Calculated properties

Q: What does DFT (r2SCAN) give for a two-dimensional structure of Bi3Se4?
A: The mean density of states in a window of roughly ±0.4 eV centred on E_F is 0.331 states/eV per atom.

Task: estimate the DFT (PBE) result for Sn on the Al site (10-fold site) in rhombohedral RuCuAl4 (space group R-3m) (sublattice concentration 1/16).
Answer: mean density of states in a window of roughly ±0.4 eV centred on E_F 0.384 states/eV per atom

Task: estimate the PBE+D3(BJ) result for a neutral S vacancy (next to 2 Hf and 1 Ta) in monoclinic HfZrTa2S8 (space group P2/m) (simulation box of 24 atoms).
Answer: mean density of states in a window of roughly ±0.4 eV centred on E_F 0.470 states/eV per atom

Q: What does LAK give for hexagonal CoNb3S6 (space group P6322)?
A: The mean density of states in a window of roughly ±0.4 eV centred on E_F is 0.308 states/eV per atom.

Q: What does LDA (VWN) give for Al on a lattice site in cubic Pd (space group Fm-3m) (sublattice concentration 1/27)?
A: The mean density of states in a window of roughly ±0.4 eV centred on E_F is 1.520 states/eV per atom.

Task: estimate the LAK result for Hf on the Zr site in D023 ZrAl3 (space group I4/mmm) (10% Hf-doped).
Answer: mean density of states in a window of roughly ±0.4 eV centred on E_F 0.248 states/eV per atom

Task: estimate the DFT (PBE) result for As substituting for C (next to 1 Si and 3 Ta) in TaSiC2 (space group P3m1) (25% As) (remark: doubtful).
Answer: mean density of states in a window of roughly ±0.4 eV centred on E_F 0.323 states/eV per atom

Task: estimate the DFT (r2SCAN) result for a neutral Al vacancy (4-fold site) in tetragonal BaAl4 (space group I4/mmm) (simulation box of 45 atoms).
Answer: mean density of states in a window of roughly ±0.4 eV centred on E_F 0.261 states/eV per atom

Task: estimate the r2SCAN+SOC result for neutral Hf on the Nb site in rhombohedral HfNbCN (space group R3m) (simulation box of 28 atoms).
Answer: mean density of states in a window of roughly ±0.4 eV centred on E_F 0.277 states/eV per atom

Task: estimate the PBE+rVV10L result for Ge on the Si site (next to 4 Hf and 4 Si) in C49 HfSi2 (space group Cmcm) (12.5% Ge-doped).
Answer: mean density of states in a window of roughly ±0.4 eV centred on E_F 0.259 states/eV per atom

Task: estimate the PBE+D3(BJ) result for TiMoS2Te2 (space group P-6m2).
Answer: mean density of states in a window of roughly ±0.4 eV centred on E_F 0.607 states/eV per atom, spin polarisation near the Fermi level 10.95 % and largest local magnetic moment (spin contribution) 0.204 μB

Q: What does DFT (PBEsol) give for monoclinic PbRu3O8 (space group C2/m)?
A: The mean density of states in a window of roughly ±0.4 eV centred on E_F is 0.596 states/eV per atom.